CH3C(CH2)NH on Ni/Si-terminated NiSi(111) by r²SCAN+rVV10//rev-vdW-DF2 (remark: the same calculation in rev-vdW-DF2 missed its lab check) → ΔE_f (vs. CH4(g), NH3(g), H2(g)) 1.30 eV
atomic hydrogen adsorbed on the Rh(111) surface with 2.5 preadsorbed acetylacetonate ligands per nm², 1.57 nm² cell, acac: acetylacetonate by rev-vdW-DF2 (remark: this method missed its lab check on clean surfaces) → H2(g)-referenced formation energy -0.32 eV
V_O in a-In-Ga-Zn-O (In:Ga:Zn = 2:1:3), mean over sites, Fermi level at the conduction band minimum, against ½O2 by r2SCAN meta-GGA (remark: a learned potential made the glass; not checked against measurements; some of its traps are shallow in r2SCAN, and may ionise in a larger cell) → defect formation energy E^f[X^q] for q = 0 3.63 eV
O-site N dopant in amorphous InGaZnO (In/Ga/Zn = 3/2/1), at an O site originally bonded to Zn at 2.01 Å, In at 2.04 Å, In at 2.10 Å, Fermi level at the conduction band minimum, against ½N2 and ½O2 by r2SCAN meta-GGA (remark: a learned potential made the glass; not checked against measurements, and a related check on crystals missed; one site in one model) → defect formation energy E^f[X^q] for q = +1 5.02 eV, defect formation energy E^f[X^q] for q = -1 3.89 eV